According to rev-vdW-DF2, cyclo[C(C)CHCHCHCH](ads) on Rh(211) has a shortest interfacial C–Rh bond, adsorbate C to surface Rh of 1.97 Å and a max. C-C bond length (adsorbate) of 1.50 Å.